Formula & System & Functional & min. d(Ni–Ni), intracluster [Å] & Shortest adsorbate–Pt(surface) distance [Å] & Overall charge state of the cluster from Bader charge analysis [e] & Cluster net spin magnetic moment from Hirshfeld analysis [μ_B] & Energy to detach the cluster from the support with its shape held frozen (positive if bound) [eV] \\
\hline
Ni_2 cluster adsorbed on Pt(111) & most stable flat-lying geometry & r2SCAN+rVV10 & 2.43 & 2.43 & 0.78 & 2.2 & 6.51 \\